Computed values

formula; system; method; remark; result
anatase-type TiO2–ZrO2 superlattice with (100) stacking; alternating 1 and 1 cation layers, stress-free, space group P21/m; r2SCAN+rVV10; not checked against measurements; "mean bond length of Zr 2.076 Å; shortest bond of Zr 2.033 Å; effective coordination number of Zr 5.8; largest displacement of Zr from its ideal site 0.22 Å; mean bond length of Ti 1.946 Å; shortest bond of Ti 1.841 Å"
180° polarization domain wall on the (010) plane of orthorhombic Zr0.806Ti0.194O2 (space group No. 29, Pca2_1); tetragonal component conserved, polar layers matched across the boundary, one sample of random alloy disorder on 216 sites; r2SCAN+rVV10; -; "mean bond length of Zr (inside a domain) 2.162 Å; mean bond length of Ti (inside a domain) 2.029 Å; mean bond length of Zr (at the wall) 2.219 Å; mean bond length of Ti (at the wall) 1.987 Å"
180° polarization domain wall on the (010) plane of orthorhombic ZrO2 (space group No. 29, Pca2_1); ε_biaxial = +2% in the plane perpendicular to the polar axis, tetragonal pattern preserved, polar layers in register; r2SCAN+rVV10; -; "mean bond length of Zr (inside a domain) 2.181 Å; mean bond length of Zr (at the wall) 2.201 Å; mean bond length of Zr (at the moving wall's transition state) 2.241 Å"
α-PbO2-type TiO2 supercell (8 formula units) containing 3 Zr on the Ti sublattice; single quasirandom supercell with P1 symmetry at zero stress; r2SCAN+rVV10; "not checked against measurements; the α-PbO2-type cell's phonons weren't tested"; "mean bond length of Zr 2.072 Å; effective coordination number of Zr 5.7; mean bond length of Ti 1.941 Å; effective coordination number of Ti 5.3"
the 180° domain wall on (100) in polar orthorhombic (Pca21) Zr0.75Hf0.25O2; with the tetragonal pattern reversed and the polar layers in register, cations ordered with one Hf in each 12-atom cell; r2SCAN+rVV10; -; "mean bond length of Zr (inside a domain) 2.160 Å; mean bond length of Hf (inside a domain) 2.144 Å; mean bond length of Zr (at the wall) 2.175 Å; mean bond length of Hf (at the wall) 2.147 Å; mean bond length of Hf (at the moving wall's transition state) 2.125 Å; mean bond length of Zr (at the moving wall's transition state) 2.168 Å"
180° polarization domain wall on the (010) plane of orthorhombic Hf0.625Zr0.375O2 (space group No. 29, Pca2_1); phase flip of the tetragonal pattern, polar layers coincident across the wall, Pbca-like local stacking, a single random decoration of 168 lattice sites; r2SCAN+rVV10; -; "mean bond length of Zr (inside a domain) 2.158 Å; mean bond length of Hf (inside a domain) 2.145 Å; mean bond length of Zr (at the wall) 2.156 Å; mean bond length of Hf (at the wall) 2.143 Å"
180° polarization domain wall on the (110) plane of orthorhombic Hf0.75Zr0.25O2 (space group No. 29, Pca2_1); a twin that exchanges a and b, by the operation (b,a,-c), cations ordered with one Zr in each 12-atom cell; r2SCAN+rVV10; -; "mean bond length of Zr (inside a domain) 2.159 Å; mean bond length of Hf (inside a domain) 2.144 Å; mean bond length of Zr (at the wall) 2.156 Å; mean bond length of Hf (at the wall) 2.151 Å; mean bond length of Hf (at the moving wall's transition state) 2.165 Å; mean bond length of Zr (at the moving wall's transition state) 2.223 Å"
180° polarization domain wall on the (010) plane of orthorhombic Hf0.250Zr0.750O2 (space group No. 29, Pca2_1); tetragonal component conserved, polar layers matched across the boundary, one sample of random alloy disorder on 216 sites; r2SCAN+rVV10; -; "mean bond length of Zr (inside a domain) 2.159 Å; mean bond length of Hf (inside a domain) 2.146 Å; mean bond length of Zr (at the wall) 2.177 Å; mean bond length of Hf (at the wall) 2.162 Å"